When AgCaO2 (Cmme) (-1.2% uniaxial strain along [001]) is calculated with DFT (PBEsol), the average volume per atom is 13 Å3/atom.

When zirconium tribromide (P6_3/mcm) (+2.4% biaxial strain in the (11-20) plane) is calculated with r²SCAN+D3(BJ), the computed electronic band gap is 0.0 eV.

We ran DFT (PBE) on ordered Ga1.5Al0.5O3 (Cm) (at 4 GPa) and found that its average volume per atom is 10 Å3/atom.

When ordered ScSbSe1.5Te1.5 (Cm) is calculated with PBE+D3(BJ), the average volume per atom is 26 Å3/atom.

When ordered ScGe0.5Si0.5 (Amm2) is calculated with MACE-MPA-0 (machine-learned potential), the average volume per atom is 19 Å3/atom.

When MgMnO2 (P3m1) is calculated with r2SCAN meta-GGA (remark: not the ground state), the formation energy from the elements is -2.4 eV per atom.

We ran PET-MAD-S 1.6 (machine-learned potential) on a 2D sheet of tungsten diselenide and found that its lowest optical phonon frequency at Γ (imaginary shown as negative) is 162.2 cm^-1.

We ran optB88-vdW on ordered In0.6Ga0.4As (I-4m2) (-0.5% biaxial strain in the (100) plane) and found that its average volume per atom is 27 Å3/atom.